First-principles data

## zinc-blende GeSi, Au dopant on a Ge site, ordered host, 1×10²⁰ defects per cm³ in charge state +1, excluding free-carrier scattering
HSE06 (partly with r2SCAN force constants) + T-matrix and Boltzmann transport results
remark: the same calculation in r2SCAN missed its lab check on dopants that give free carriers; rough, as its electronic state depends on the k-points; the real, disordered material conducts heat much less well; rough, as an atom is too loosely held to be harmonic; the force constants are rough
mean inverse phonon lifetime at 0.5 THz from the defect mass difference alone: 0.029 ns⁻¹
mean inverse phonon lifetime at 1 THz from the defect mass difference alone: 0.63 ns⁻¹
mean inverse phonon lifetime at 1.5 THz from the defect mass difference alone: 6.0 ns⁻¹
mean inverse phonon lifetime at 2 THz from the defect mass difference alone: 79 ns⁻¹
mean inverse phonon lifetime at 3 THz from the defect mass difference alone: 56 ns⁻¹
mean inverse phonon lifetime at 4 THz from the defect mass difference alone: 38 ns⁻¹

## ZnInGaO<sub>4</sub> (R3m), Be dopant on a Ga site, ordered host, 1×10²⁰ defects per cm³ in charge state +1, excluding free-carrier scattering
HSE06 (partly with r2SCAN force constants) + T-matrix and Boltzmann transport results
remark: the same calculation in r2SCAN missed its lab check on dopants that give free carriers; the real, disordered material conducts heat much less well
mean inverse phonon lifetime at 0.5 THz from the defect mass difference alone: 0.0041 ns⁻¹
mean inverse phonon lifetime at 1 THz from the defect mass difference alone: 0.063 ns⁻¹
mean inverse phonon lifetime at 1.5 THz from the defect mass difference alone: 0.34 ns⁻¹
mean inverse phonon lifetime at 2 THz from the defect mass difference alone: 0.80 ns⁻¹
mean inverse phonon lifetime at 3 THz from the defect mass difference alone: 1.1 ns⁻¹
mean inverse phonon lifetime at 4 THz from the defect mass difference alone: 3.6 ns⁻¹

## InN, B dopant on an In site, charge state +1, 1 unpaired electron, off-center B, free-carrier scattering neglected, defect concentration 1×10²⁰ cm⁻³
PBEsol (partly with r2SCAN force constants) + T-matrix and Boltzmann transport results
remark: the same calculation in r2SCAN missed its lab check on dopants that give free carriers; leaves out scattering by the defect's spin or reorientation; from a small supercell, whose images affect the defect strongly; the host's gap nearly or wholly closes in this functional; sensitive to a small gap between the defect's levels
mean inverse phonon lifetime at 0.5 THz from the defect mass difference alone: 0.017 ns⁻¹
mean inverse phonon lifetime at 1 THz from the defect mass difference alone: 0.25 ns⁻¹
mean inverse phonon lifetime at 1.5 THz from the defect mass difference alone: 1.1 ns⁻¹
mean inverse phonon lifetime at 2 THz from the defect mass difference alone: 3.2 ns⁻¹
mean inverse phonon lifetime at 3 THz from the defect mass difference alone: 23 ns⁻¹
mean inverse phonon lifetime at 4 THz from the defect mass difference alone: 54 ns⁻¹

## ZnO, Mn dopant on a Zn site, defect conc. 1E20/cm3, q = +1, 4 unpaired e⁻, excl. free-carrier scattering
PBEsol (partly with r2SCAN force constants) + T-matrix and Boltzmann transport results
remark: the same calculation in r2SCAN missed its lab check on dopants that give free carriers; leaves out scattering by the defect's spin or reorientation; from a small supercell, whose images affect the defect strongly; the longest shear waves are probably too slow; sensitive to a small gap between the defect's levels
mean inverse phonon lifetime at 0.5 THz from the defect mass difference alone: 0.00032 ns⁻¹
mean inverse phonon lifetime at 1 THz from the defect mass difference alone: 0.0049 ns⁻¹

## ZnTe, Ga dopant on a Zn site, N<sub>defect</sub> = 1e20 cm^-3, charge state +1, free-carrier scattering omitted
PBEsol (partly with r2SCAN force constants) + T-matrix and Boltzmann transport results
remark: the same calculation in r2SCAN missed its lab check on dopants that give free carriers
mean inverse phonon lifetime at 0.5 THz from the defect mass difference alone: 0.00012 ns⁻¹
mean inverse phonon lifetime at 1 THz from the defect mass difference alone: 0.0040 ns⁻¹
mean inverse phonon lifetime at 1.5 THz from the defect mass difference alone: 0.074 ns⁻¹
mean inverse phonon lifetime at 2 THz from the defect mass difference alone: 0.086 ns⁻¹

## InP, K dopant on an In site, off-centre K configuration, q = -2, n<sub>def</sub> = 1 × 10^20 cm^-3, phonon–electron scattering omitted
r2SCAN + T-matrix and Boltzmann transport results
remark: this method missed its lab check on dopants that give free carriers
mean inverse phonon lifetime at 0.5 THz from the defect mass difference alone: 0.022 ns⁻¹
mean inverse phonon lifetime at 1 THz from the defect mass difference alone: 0.40 ns⁻¹
mean inverse phonon lifetime at 1.5 THz from the defect mass difference alone: 2.8 ns⁻¹
mean inverse phonon lifetime at 2 THz from the defect mass difference alone: 15 ns⁻¹
mean inverse phonon lifetime at 3 THz from the defect mass difference alone: 76 ns⁻¹

## C (Fd-3m), substitutional Cr, q = -1, S = 1/2, n<sub>def</sub> = 1 × 10²⁰ cm⁻³, no scattering by free electrons or holes
r2SCAN + T-matrix and Boltzmann transport results
remark: this method missed its lab check on dopants that give free carriers; leaves out scattering by the defect's spin or reorientation; rough, as its electronic state depends on the k-points
mean inverse phonon lifetime at 4 THz from the defect mass difference alone: 0.58 ns⁻¹
mean inverse phonon lifetime at 6 THz from the defect mass difference alone: 4.2 ns⁻¹
mean inverse phonon lifetime at 8 THz from the defect mass difference alone: 24 ns⁻¹
mean inverse phonon lifetime at 12 THz from the defect mass difference alone: 360 ns⁻¹
mean inverse phonon lifetime at 16 THz from the defect mass difference alone: 97 ns⁻¹
mean inverse phonon lifetime at 24 THz from the defect mass difference alone: 74 ns⁻¹

## monoclinic ZrO<sub>2</sub>, F dopant on an O site, 1×10²⁰ defects per cm³ on 3-coordinated O sites, each of charge +1, excluding phonon scattering by free carriers
HSE06 (partly with r2SCAN force constants) + T-matrix and Boltzmann transport results
remark: the same calculation in r2SCAN missed its lab check on dopants that give free carriers; the host's anharmonic force constants fit less well than usual
mean inverse phonon lifetime at 2 THz from the defect mass difference alone: 0.0020 ns⁻¹
mean inverse phonon lifetime at 3 THz from the defect mass difference alone: 0.017 ns⁻¹
mean inverse phonon lifetime at 4 THz from the defect mass difference alone: 0.32 ns⁻¹

## 4H-SiC, Cl dopant on a C site, polytype 4H, hexagonal C lattice position, uncharged, 1 unpaired e⁻, defects at 1E20/cm³
PBEsol (partly with r2SCAN force constants) + T-matrix and Boltzmann transport results
remark: the same calculation in r2SCAN missed its lab check; leaves out scattering by the defect's spin or reorientation; from a small supercell, whose images affect the defect strongly
mean inverse phonon lifetime at 2 THz from the defect mass difference alone: 0.060 ns⁻¹
mean inverse phonon lifetime at 3 THz from the defect mass difference alone: 0.33 ns⁻¹
mean inverse phonon lifetime at 4 THz from the defect mass difference alone: 1.2 ns⁻¹
mean inverse phonon lifetime at 6 THz from the defect mass difference alone: 11 ns⁻¹
mean inverse phonon lifetime at 8 THz from the defect mass difference alone: 48 ns⁻¹
mean inverse phonon lifetime at 12 THz from the defect mass difference alone: 21 ns⁻¹

## β-Ga<sub>2</sub>O<sub>3</sub>, Mn dopant on a Ga site, octahedrally coordinated Ga site, +1 charge state, spin with 3 unpaired electrons, without carrier scattering, 1e20 cm⁻³ defects
r2SCAN + T-matrix and Boltzmann transport results
remark: this method missed its lab check on dopants that give free carriers; leaves out scattering by the defect's spin or reorientation
mean inverse phonon lifetime at 1.5 THz from the defect mass difference alone: 0.019 ns⁻¹
mean inverse phonon lifetime at 2 THz from the defect mass difference alone: 0.069 ns⁻¹
mean inverse phonon lifetime at 3 THz from the defect mass difference alone: 0.34 ns⁻¹
mean inverse phonon lifetime at 4 THz from the defect mass difference alone: 2.7 ns⁻¹
mean inverse phonon lifetime at 6 THz from the defect mass difference alone: 5.3 ns⁻¹